The etch step (*O)Si(OH)3 + H2O(g) + H2O(g) → *OH + H2O(g) + Si(OH)4(g) (H2O breaking the last Si-O back bond, with a second H2O as the proton's relay; once the site has reacted with 1 H2O) on amorphous SiO₂ (4.1 OH/nm²) (initial Si site coordination: 4 O at 1.61/1.62/1.63/1.64 Å, A_cell = 1.45 nm²) was studied in HSE06-D3(BJ)//r²SCAN+rVV10 (remark: r2SCAN+rVV10 missed its lab check on barriers; a higher saddle may lie on the way; one patch of a glass that a learned potential made; one site of one small amorphous model; the surface is metastable, as it has a lower form), where its activation barrier (from the adsorbed state) equals 1.91 eV, its transition-state energy (relative to the separated reactants) equals 0.60 eV, its reverse barrier (from the adsorbed products) equals 1.47 eV and its overall barrier (largest rise from any state to a later one, desorption included) equals 2.15 eV.

The etch step Cl(g) → Cl (on its neighbour Si), with the surface's Si-Si parted (the first reaction of Cl• near the Si-Si back bond of (*Si)2(*SiH)SiCl) on Si(100)-(2×1), with one H on each dimer atom (1.18 nm² cell) was studied in HSE06-D3(BJ)//r²SCAN+rVV10 (remark: this method missed its lab check on barriers; a barrierless path may exist; another bond may react more easily; its electronic state is in doubt; semilocal DFT tends to lower or remove radicals' barriers; the etchant has already bound at the start; the path was followed in a higher electronic state; the saddle may be that of another motion), where its activation barrier (from the start of the path) equals 0.48 eV.

Within r²SCAN+rVV10, the reaction B-N-H* + BCl3 → B-N-BCl2* + HCl (next cycle's ligand exchange; following N-H* + BCl3 → N-BCl2* + HCl and then N-BCl2* + NH3 → N-BCl(NH2)* + HCl and then N-BCl(NH2)* + NH3 → N-B(NH2)2* + HCl; the grafted B is bonded to one NH of the surface) on β-Si3N4(0001) with 6.0 NH2 and 6.0 NH per nm² (1.50 nm² cell) (remark: this method missed its lab check on barriers) is found to have an activation barrier (from the adsorbed state) of 0.31 eV, a transition-state energy (relative to the separated reactants) of -1.26 eV, a reverse barrier (from the adsorbed products) of 0.26 eV and an overall barrier (largest rise from any state to a later one, desorption included) of 0.90 eV.

The reaction Ga(CH3)3(g) → Ga(CH3)2* + CH3* (dissociative adsorption; Ga(CH3)2 goes to the Ge rest atom and CH3 to the Ge adatom) at an adatom and the nearest rest atom (bare Ge and bare Ge) on bare Ge(111)-(2×2) surface with adatoms (1.66 nm² surface cell) was studied in HSE06-D3(BJ)//r²SCAN+rVV10 (remark: r2SCAN+rVV10 missed its lab check on barriers), where its activation barrier (from the adsorbed state) equals 0.32 eV, its transition-state energy (relative to the separated reactants) equals -0.63 eV, its reverse barrier equals 1.04 eV and its overall barrier (largest rise from any state to a later one) equals 0.32 eV.

The reaction O-H* + Ti(C5Me5)(OMe)3 → O-Ti(C5Me5)(OMe)2* + MeOH (first ligand exchange) on hydroxylated α-Al₂O₃(0001), with 15.3 bridging OH per nm² (1.37 nm² supercell) was studied in RPBE//r²SCAN+rVV10 (remark: r2SCAN+rVV10 missed its lab check on barriers), where its activation barrier (from the adsorbed state) equals 1.72 eV, its transition-state energy (relative to the separated reactants) equals 2.33 eV and its overall barrier (largest rise from any state to a later one, desorption included) equals 2.33 eV.

Within HSE06-D3(BJ)//r²SCAN+rVV10, the ligand transfer O* + SOF2 → O-SOF* + F*, which hands F to a top Mg atom (originally bonded to 5 O) on bare (100) facet of MgO (1.41 nm² surface cell) (remark: not checked against measurements; other bonds change too; the saddle may be that of another motion) is found to have an activation barrier (from the adsorbed state) of 1.54 eV and a transition-state energy (relative to the separated reactants) of -0.23 eV.

Within r²SCAN+rVV10, the reaction H2O → OH* + H* (dissociative adsorption) on clean β-Ga₂O₃(010) (1.37 nm² surface cell) (remark: this method missed its lab check on barriers; no saddle was found; the barrier from the intact adsorbed state is unknown) is found to have an activation barrier (from the start of the path) of 0.00 eV.

The reaction WF5* → WF4* + F* (further dissociation; following WF6 → WF5* + F*; the grafted W is bonded to two O of the surface) on bare monoclinic HfO₂(-111) (1.31 nm² surface cell) was studied in HSE06-D3(BJ)//r²SCAN+rVV10 (remark: not checked against measurements; the saddle may be that of another motion), where its activation barrier equals 0.24 eV, its reverse barrier equals 1.06 eV and its overall barrier (largest rise from any state to a later one) equals 0.24 eV.

Within HSE06-D3(BJ)//r²SCAN+rVV10, the ligand transfer F* + Si(CH3)3(NMe2) → NMe2* + SiF(CH3)3, which hands NMe2 to a top Hf atom (originally bonded to 6 F) on (100) surface of HfF₄ (1.52 nm² surface cell) (remark: r2SCAN+rVV10 missed its lab check on barriers; a lower path may exist) is found to have an activation barrier (from the adsorbed state) of 1.40 eV, a transition-state energy (relative to the separated reactants) of -0.24 eV, a reverse barrier (from the adsorbed products) of 0.87 eV and an overall barrier (largest rise from any state to a later one, desorption included) of 1.40 eV.

The reaction Cl* + H* → HCl(g) (recombinative desorption) at two bonded surface atoms (In-Cl and N-H) on otherwise adsorbate-free InN(11-20) surface (1.40 nm² surface cell) was studied in ωB97M-V//r²SCAN+rVV10 (remark: r2SCAN+rVV10 missed its lab check on barriers; no saddle was found), where its activation barrier equals 2.81 eV.

Within rev-vdW-DF2//r²SCAN+rVV10, the etch step (*Ge)2(*SiH)Ge(OH) + H2O(g) + H2O(g) → (*Ge)(*SiH)Ge(OH)2 + *GeH + H2O(g) (H2O breaking the Ge-Ge back bond, with a second H2O as the proton's relay) on H-covered Si₀.₅Ge₀.₅(100) surface (2×1, 1 H on each dimer atom) (1.22 nm² surface cell) (remark: r2SCAN+rVV10 missed its lab check on barriers; one random arrangement of the alloy) is found to have an activation barrier (from the adsorbed state) of 1.74 eV, a transition-state energy (relative to the separated reactants) of 0.83 eV and a reverse barrier (from the adsorbed products) of 0.92 eV.